DFT results

Zn and Ti co-doped wurtzite Al0.67Sc0.33N (2.08% and 2.08% of cation sites, respectively), stress-free, one quasi-random Al30Sc16TiZnN48 cell | r2SCAN meta-GGA (remark: the same calculation in HSE06 missed its lab check) | calculated E_gap (counting any defect levels): 3.1 eV
Si3N4/Al0.25Ga0.75N stack with interfaces on the polar Al0.25Ga0.75N faces, N atom (bonded to 1 H at 1.02 Å, 1 Al at 1.92 Å and 2 Ga at 1.94 to 1.97 Å; 3.5 Å from the defect's centre; 0.8 Å into the Al0.25Ga0.75N from the interface at the N face (000-1) of Al0.25Ga0.75N) at an N vacancy (charge +3; 2.3 Å into the amorphous Si3N4 from the interface at the N face (000-1) of Al0.25Ga0.75N) in a stack | HSE06 hybrid DFT (remark: one small model of the interface; includes a wider rearrangement of the stack) | ground-state N partial charge from intrinsic atomic orbitals: -0.88 e
alpha-quartz SiO2, oxygen-site nitrogen, net spin 2 μB at charge +1 and 1 μB at charge 0 | r2SCAN meta-GGA (remark: from an extrapolated curve; such barriers missed their lab check, and real ones can be far lower) | ΔEb for hole capture, q = 0 (classical, from potential energy curves along the configuration coordinate): 0.08 eV | Marcus-theory energy barrier to hole capture, initial charge 0: 0.10 eV
wurtzite GaN [P63mc, #186], gallium-site iron | HSE06 hybrid DFT (remark: this method missed its lab check on levels) | emission linewidth at 300 K for hole capture by the -1 charge state: 0.50 eV
F occupying the oxygen site in amorphous 2:2:1 In-Ga-Zn oxide, mean over sites, Fermi level at the conduction band minimum, against ½F2 and ½O2 | HISS (remark: a learned potential made the glass; not checked against measurements; some sites trap no further electrons) | formation energy in charge state +1: -0.62 eV
aqueous conversion of [Pb(C2O4)(H2O)2] (distorted seesaw, singlet, ligand bound by 2 carboxyl O) to [Pb(C2O4)(H2O)3] (square pyramidal, singlet, ligand bound by 2 carboxyl O), balanced by liquid water; ligand, in any protonation state: oxalate | ωB97M-V/SMD//B3LYP-D4 with no outer waters (remark: not checked against measurements) | standard Gibbs free energy change at 25 °C: 5.2 kJ mol⁻¹
non-crystalline Ga2O3, O atom (bonded to 4 Ga; 2.64 Å from the defect) at an O vacancy holding one H (charge +1; as H on metal; the missing O was bonded to 3 Ga; nearest metals Ga at 1.9 Å, Ga at 2.2 Å, Ga at 2.3 Å, Ga at 3.3 Å and Ga at 3.7 Å) | r2SCAN meta-GGA (remark: such values missed their lab check; a learned potential made the glass) | NQCC C_Q for ¹⁷O: -3.29 MHz | quadrupolar asymmetry parameter ηQ: 0.84
cyclo[C(CH2CH3)CH2CH2CHCH] adsorbed on Ru(0001) | RPBE//rev-vdW-DF2 (remark: the same calculation in rev-vdW-DF2 missed its lab check) | ΔE_form (ref. CH4(g) and H2(g)): 7.29 eV
amorphous ternary oxide containing indium and gallium in a mole ratio of 1 to 1, O atom (neighbours In at 2.00 Å (which has 4 O), In at 2.04 Å (5 O)), defect-free, quenched sample 4, 1 eV broadening, energy scale calibrated to ZnO's measured peak | LAK with a full core hole on r2SCAN geometries (remark: not checked against measurements; a learned potential made the glass) | O K-edge XAS peak cross-section (1st of 5 peaks): 0.75 Mb | oxygen K-edge photoabsorption cross section at peak 2 of 5: 0.66 Mb | maximum cross-section of the 3rd of 5 peaks in the O K-edge absorption spectrum: 0.62 Mb | oxygen K-edge X-ray absorption cross section at peak 4 of 5: 0.46 Mb | oxygen K-edge X-ray absorption cross section at peak 5 of 5: 0.50 Mb
rs-Al0.83Sc0.17N with 33.3 cation% Ga, stress-free, one quasi-random Al24Ga16Sc8N48 cell | r2SCAN+rVV10 | a-axis lattice parameter: 4.183 angstrom
Si-I, substitutional arsenic impurity paired with a substitutional indium impurity, in its lowest form at each charge | r2SCAN meta-GGA | P_min (q = 0), lowest principal value of the elastic dipole tensor Pij (P > 0 for expansion): 7.8 eV | intermediate eigenvalue of the elastic dipole tensor in charge state 0 (positive for lattice expansion): 8.4 eV | largest principal value of the elastic dipole tensor in charge state 0 (positive for lattice expansion): 8.4 eV
BHOC(CH3)(CHC(CH3)(O))/Mo(110) | RPBE//rev-vdW-DF2 (remark: the same calculation in rev-vdW-DF2 missed its lab check) | energy of formation from BH3(g), H2O(g), CH4(g) and H2(g): 3.59 eV
C [Fd-3m], interstitial Li, charge -1, no free-carrier scattering, 1e20 defects/cm³ | PBEsol (partly with r2SCAN force constants) + T-matrix and Boltzmann transport (remark: the same calculation in r2SCAN missed its lab check on dopants that give free carriers; from a small supercell, whose images affect the defect strongly) | κ_lat(200 K): 1880 W m-1 K-1 | κ_lat(400 K): 619 W m-1 K-1 | κ_lat(600 K): 464 W m-1 K-1
non-crystalline InGaZnO4, O atom (neighbours Zn at 1.91 Å (which has 4 O), Zn at 2.06 Å (5 O), In at 2.15 Å (5 O), In at 2.35 Å (6 O); 1.79 Å from the defect) at an O vacancy (charge +2; the missing O was bonded to 1 In, 1 Ga and 1 Zn; nearest metals In at 2.1 Å, Ga at 2.3 Å, Zn at 2.4 Å, In at 3.0 Å and In at 3.4 Å), 1 eV broadening, energy scale calibrated to ZnO's measured peak | r2SCAN with a full core hole (remark: not checked against measurements; a learned potential made the glass) | O K-edge XAS peak cross-section (1st of 3 peaks): 0.99 Mb | oxygen K-edge photoabsorption cross section at peak 2 of 3: 0.79 Mb | maximum cross-section of the 3rd of 3 peaks in the O K-edge absorption spectrum: 0.48 Mb
aqueous [Ni(C6H5O3)(H2O)4]⁺, octahedral, triplet, ligand bound by 1 carbonyl O and 1 phenolic O; ligand, in any protonation state: maltolate | ωB97M-V/SMD//B3LYP-D4 with no outer waters | Wiberg bond order from Ni to the ligand's phenolic O: 0.23 | Wiberg bond order from Ni to the ligand's carbonyl O: 0.19 | Wiberg bond order between Ni and coordinated water: 0.15
MeSO3H adsorbed on hydroxylated monoclinic HfO2(-111), with 2.3 terminal OH and 2.3 bridging OH per nm², coverage 0.76 per nm², reacted: split into CH3SO3 (on Hf) and H (on O), 1 O-H bond opened | ωB97M-V//r2SCAN+rVV10 (remark: not checked against measurements; other products may be lower) | reactive adsorption energy relative to the gas-phase molecule (negative = exothermic): -2.72 eV
Si-Si bond scission (Si cluster model: Si(SiH3)F2-SiH3, etchant: HF + CH3COOH, solvent: water), 3 further explicit waters, etchant at 1 mol/L, its parts already together, associative path | LC-ωPBE-D3(BJ)/SMD//B3LYP-D4 (remark: this method missed its lab check; no saddle was found, so a constrained structure stands in for it) | G_rel of the second TS (Si–Si bond rupture, 25 °C, zero at the isolated reactants): 90.2 kJ mol⁻¹
HBr adsorbed on clean Ge(100)-p(2×2) with tilted dimers, 3.1 molecules nm⁻², removal of one surface atom as GeBr(g), 1.28 nm² cell | rev-vdW-DF2//r2SCAN+rVV10 (remark: not checked against measurements; an upper bound) | removal energy at the easiest site found, with any ligands taken from the surface: 4.39 eV
polar orthorhombic (Pca21) HfO2 with 6.25% Ce on the cation sites, the dopants filling adjacent cation planes in turn, normal to the b axis, stress-free, Hf30Ce2O64 cell, uniform polarization reversal with the polar and spacer layers swapping roles | r2SCAN+rVV10 (remark: this method missed its lab check; another path to the same state is lower; real films switch at far lower fields) | forward-switching intrinsic Ec, from the steepest gradient of the energy–polarization path: 17.0 MV/cm | intrinsic Ec from the steepest slope of the path (backward): 17.0 MV/cm
SiI3CH3 adsorbed on Si-terminated ZrSi2(021) (axes c < a < b) | optB88-vdW//rev-vdW-DF2 (remark: the same calculation in rev-vdW-DF2 missed its lab check on binding energies) | Gibbs adsorption energy within the harmonic approximation at 200 °C and 10 Pa: 0.47 eV | Gibbs adsorption energy within the harmonic approximation at 300 °C and 10 Pa: 0.74 eV | Gibbs adsorption energy within the harmonic approximation at 400 °C and 10 Pa: 1.00 eV
CdTe [F-43m, #216], (111) ISF, with 10×10²⁰ free electrons per cm³ | PBEsol on r2SCAN geometries (remark: not checked against measurements) | planar fault energy: 22.8 mJ/m²
wurtzite GaN with B on 16.7% of the cation sites, (0001) film at +3% biaxial strain, one quasi-random Ga40B8N48 cell, uniform polarization reversal through the layered hexagonal structure | DFT (PBEsol) (remark: the same calculation in r2SCAN+rVV10 missed its lab check; real films switch at far lower fields) | forward-switching intrinsic Ec, from the steepest gradient of the energy–polarization path: 35.0 MV/cm | intrinsic Ec from the steepest slope of the path (backward): 35.2 MV/cm
reaction Ru(C6H6)(chd)* → Ru(cyclo[CCHCHCHCHCH])(chd)* + H* on Ru/Si-terminated CsCl-type RuSi(110), chd: 1,3-cyclohexadiene | optB88-vdW//rev-vdW-DF2 (remark: this method puts whole depositions too far uphill) | reaction energy for separately adsorbed reactants and products: -1.26 eV
oxygen vacancy in amorphous indium–gallium–zinc oxide (In:Ga:Zn atomic ratio 2:1:3), 162-atom sample no. 4 | DD-PBE0 + transition-state theory with r2SCAN prefactors (remark: a learned potential made the glass; not checked against measurements; corrected for the glass's own relaxation) | lg(D / cm² s⁻¹) at 100 °C for q = +2: -22.6 | lg(D / cm² s⁻¹) at 200 °C for q = +2: -17.9 | lg(D / cm² s⁻¹) at 300 °C for q = +2: -14.9 | lg(D / cm² s⁻¹) at 400 °C for q = +2: -12.9
reaction TaNBr* → TaN* + Br* on N-terminated ε-TaN(10-11) | rev-vdW-DF2 | Ta-Br bond length in the transition state (breaking bond): 3.33 angstrom | rigid-slab imaginary frequency at the first-order saddle point, given as a positive number: 61 cm⁻¹ | total net Bader charge of the adsorbed species in the TS geometry: -1.04 e | ZPVE correction to the forward barrier height: -0.01 eV
the gas-phase dissociative ionization e⁻ + AlCl(NHMe) → AlCl⁺ + NHMe + 2 e⁻ | PBE0-D3(BJ)//ωB97X-D3(BJ) (remark: not checked against measurements) | thermodynamic threshold (T = 0 K): 11.33 eV
reaction Co(acac)* → Co(CH3C(O)CHC(CH2)O)* + H* on Al/Co-terminated CoAl(110), acac: acetylacetonate | rev-vdW-DF2 (remark: the program warned about an electronic state) | C-H bond length in the transition state (breaking bond): 1.47 angstrom | rigid-slab imaginary frequency at the first-order saddle point, given as a positive number: 952 cm⁻¹ | total net Bader charge of the adsorbed species in the TS geometry: -0.78 e | ZPVE correction to the forward barrier height: -0.12 eV
bare rutile SnO2(110), Cl atom (bonded to Sn of the surface) of the adsorbed product of the step MoO2Cl2 → MoO2Cl* + Cl*, coverage 0.78 per nm² | r2SCAN ΔSCF on r2SCAN+rVV10 geometries (remark: its lab check passed, but had no case like this; the product may have lower forms) | Cl 2p3/2 core-electron binding energy (CEBE) from the adsorbate-free substrate's vacuum level on a scale anchored to one measured line: 204.19 eV
CuAu-I Ga0.5Al0.5As, aluminum-site gold, an ordered alloy | r2SCAN meta-GGA | nearest-neighbor Au-As distance (charge state 0): 2.49 angstrom | Au off-site displacement, q = 0: 0.10 angstrom | nearest-neighbor Au-As distance (charge state -1): 2.50 angstrom | Au off-site displacement, q = -1: 0.05 angstrom | nearest-neighbor Au-As distance (charge state -2): 2.50 angstrom | Au off-site displacement, q = -2: 0.03 angstrom
borophosphosilicate glass with three B and two P to 14 Si (modelled as Si28B6P4O75), one He atom, at one cell's bottleneck, in a ring of 7 Si, 1 B, 3 P and 11 O atoms, centred 2.42 Å from the nearest atom of the undisturbed glass, closest contact He to O 2.48 Å | rev-vdW-DF2 on r2SCAN+rVV10 geometries (remark: not checked against measurements; the glass is a bond-switching model) | percolation barrier for permeation through the glass, measured from the free gas: 0.14 eV | ETS − E_min for diffusion (TS: highest point of the easiest path through the glass, min: lowest-energy site): 0.19 eV
gas-phase reaction BEtCl2 → BCl2 + Et | a collision-limit estimate on CCSD(T)//PBE0-D3(BJ) (remark: not checked against measurements) | log10 k∞ (s⁻¹), upper bound, 200 °C: -27.4 | log10 k∞ (s⁻¹), upper bound, 300 °C: -19.2 | log10 k∞ (s⁻¹), upper bound, 400 °C: -13.4
BH2Cl(ads) on Ni(111) | rev-vdW-DF2 | d(B_ads–Ni_surf), shortest: 2.01 angstrom | d(H_ads–Ni_surf), shortest: 1.68 angstrom | d(Cl_ads–Ni_surf), shortest: 2.38 angstrom | B–H bond distance in the adsorbate: 1.30 angstrom | B–Cl bond distance in the adsorbate: 1.85 angstrom